First-principles data

NiRu4Ir7 (P-1) was studied in DFT-r2SCAN, where its average Bader volume of Ni equals 10.0 Å3, its average Bader volume of Ru equals 12.7 Å3 and its average Bader volume of Ir equals 14.9 Å3.
Within r2SCAN+rVV10, Tl2GeBrCl3 (I4mm) is found to have an average Bader volume of Tl of 33.1 Å3, an average Bader volume of Ge of 15.0 Å3, an average Bader volume of Br of 40.6 Å3 and an average Bader volume of Cl of 29.3 Å3.
LiPtIn2 (Fm-3m) was studied in DFT-r2SCAN, where its average Bader volume of Li equals 3.5 Å3, its average Bader volume of Pt equals 26.0 Å3 and its average Bader volume of In equals 20.3 Å3.
Within r2SCAN+rVV10, RaHfSe3 (C2/m) is found to have an average Bader volume of Ra of 32.0 Å3, an average Bader volume of Hf of 12.9 Å3 and an average Bader volume of Se of 33.5 Å3.
Ba2InO3Br (P4/nmm) was studied in DFT-r2SCAN, where its average Bader volume of Ba equals 24.3 Å3, its average Bader volume of In equals 12.4 Å3, its average Bader volume of O equals 15.3 Å3 and its average Bader volume of Br equals 34.9 Å3.
BaSrZnN2 (I4mm) was studied in DFT-r2SCAN, where its average Bader volume of Ba equals 25.7 Å3, its average Bader volume of Sr equals 19.7 Å3, its average Bader volume of Zn equals 20.5 Å3 and its average Bader volume of N equals 19.2 Å3.
TiCrRh6 (P4/mmm) was studied in DFT-r2SCAN, where its average Bader volume of Ti equals 8.8 Å3, its average Bader volume of Cr equals 9.6 Å3 and its average Bader volume of Rh equals 15.3 Å3.
Within DFT-r2SCAN, Au5Zn3 (Immm) is found to have an average Bader volume of Au of 19.0 Å3 and an average Bader volume of Zn of 11.5 Å3.
Within r2SCAN+rVV10, C21H14FIO2S (P-1) is found to have an average Bader volume of C of 10.5 Å3, an average Bader volume of H of 6.6 Å3, an average Bader volume of O of 15.6 Å3, an average Bader volume of S of 14.8 Å3, an average Bader volume of I of 46.0 Å3 and an average Bader volume of F of 16.0 Å3.
Within DFT-r2SCAN, Ta2Ni3S8 (Pbam) is found to have an average Bader volume of Ni of 11.1 Å3, an average Bader volume of Ta of 11.7 Å3 and an average Bader volume of S of 23.4 Å3.
Within r2SCAN+rVV10, BPSe4 (P222) is found to have an average Bader volume of B of 6.8 Å3, an average Bader volume of P of 15.2 Å3 and an average Bader volume of Se of 30.7 Å3.
Within DFT-r2SCAN, YPtGe (P-6m2) is found to have an average Bader volume of Y of 14.6 Å3, an average Bader volume of Pt of 25.3 Å3 and an average Bader volume of Ge of 19.7 Å3.
La2NiAlO6 (C2/m) was studied in r2SCAN+U, where its average Bader volume of La equals 16.8 Å3, its average Bader volume of Ni equals 7.2 Å3, its average Bader volume of Al equals 3.1 Å3 and its average Bader volume of O equals 11.4 Å3.
Within DFT-r2SCAN, Ho3Mn3Ga2Si (P-62m) is found to have an average Bader volume of Ho of 17.1 Å3, an average Bader volume of Mn of 17.1 Å3, an average Bader volume of Ga of 25.4 Å3 and an average Bader volume of Si of 23.4 Å3.
RuZn2Al (Immm) was studied in DFT-r2SCAN, where its average Bader volume of Ru equals 21.6 Å3, its average Bader volume of Zn equals 12.9 Å3 and its average Bader volume of Al equals 6.7 Å3.
Be2NpI8 (C2/m) was studied in r2SCAN+rVV10, where its average Bader volume of Be equals 2.7 Å3, its average Bader volume of Np equals 21.3 Å3 and its average Bader volume of I equals 48.6 Å3.